{"formula": "K2Na2Se3S3", "sg": "P21", "xc": "r2SCAN+rVV10", "ΔEf [eV/atom]": -0.9}